formula  space group  case  functional  remark  result  observed
YIn<sub>2</sub>GaN<sub>4</sub>  Pmm2  -  PBE  -  lattice parameter a 3.303 Å; unit-cell edge length b 4.739 Å; cell parameter along the c axis 6.548 Å; mass density 7.199 g/cm3; mean nearest-neighbour distance 2.280 Å  -
AgZn  Pm-3m  on the lattice of CuZn  PBE  -  density of states within about 0.2 eV of the Fermi energy 0.217 states/eV per atom; mean magnitude of the group velocity on the Fermi surface 14.68 10⁵ m/s; Hill shear modulus 54.77 GPa; E<sub>VRH</sub> 153.4 GPa; C<sub>11</sub> 272.7 GPa; C<sub>12</sub> 247.1 GPa  -
BaSrTi2O6  P4/mmm  -  PBE  -  electron effective mass 0.59 m_e  -
HfP<sub>2</sub>S<sub>6</sub>  Fdd2  +1% biaxial strain in the (001) plane  TPSS  -  computed bandgap 2.48 eV  -
ordered Hf<sub>0.75</sub>Zr<sub>0.25</sub>Se<sub>2</sub>  Amm2  -  r2SCAN  doubtful: it includes the strain energy of another functional's geometry  enthalpy of formation -1.21 eV atom⁻¹  -
ordered Hf<sub>0.25</sub>Zr<sub>0.75</sub>O<sub>2</sub>  P-4m2  -0.8% biaxial strain in the (001) plane  PBE  -  lattice strain Δd/d<sub>0</sub> of the (001) planes 0.349 %  -
PbSnSTe  R3m  -  LDA  -  volume 27.3 Å³/atom  -
TiMoN<sub>2</sub>  P-6  +4.5% biaxial strain in the (0001) plane  WC  -  computed bandgap 0.00 eV  -
Zn4S3Te  Cm  at 4 GPa  HSE06@PBE  -  computed bandgap 1.87 eV  -
ordered Si<sub>0.5</sub>Ge<sub>0.5</sub>  Pmma  +1.2% biaxial strain in the (100) plane  GW (G0W0@PBE)  -  computed bandgap 0.70 eV  Si0.5Ge0.5 (alloy, amorphous): optical gap 1.43 eV (film, hydrogenated a-Si,Ge:H, about 50 at.% Ge, magnetron sputtered, Tauc plot)
hcp rhodium  P6<sub>3</sub>/mmc  -  PBEsol  -  mass density 12.62 g/cm3; mean nearest-neighbour distance 2.663 Å; lattice parameter a 2.688 Å; cell parameter along the c axis 4.329 Å; mean bond length between the Rh site and its 12 nearest neighbours 2.676 Å  Rh (Fm-3m): density 12.41 g/cm³ (at STP)
WMoS4  C2/m  -  r2SCAN+rVV10  -  directionally averaged hole effective mass (harmonic mean) 0.653 m_e  -
ZnHgSeTe  R3m  -  PBEsol  -  mass density 6.921 g/cm3; mean nearest-neighbour distance 2.593 Å; lattice parameter a 4.291 Å; cell parameter along the c axis 21.33 Å; mean bond length between the Zn site and its 4 nearest neighbours 2.576 Å  -
cubic perovskite cesium calcium fluoride  -  +2% biaxial strain in the (001) plane, other dimensions held  PBE0@PBE  -  computed smallest valence-to-conduction band gap at the same k-point 9.962 eV  -
YAlN<sub>2</sub>  P3m1  -  HSE06  -  computed bandgap 2.92 eV  -
NbWO<sub>4</sub>  P2<sub>1</sub>/c  +3% shear strain between [010] and [001]  PET-OMAD-S (machine-learned potential)  -  strain energy E<sub>s</sub> 0.946 meV per atom; shearing stress (τ) 0.973 GPa  -